We ran PBE on CN2NiTi2 (P3m1, #156) and found that its volume is 10.4 Å³ per atom.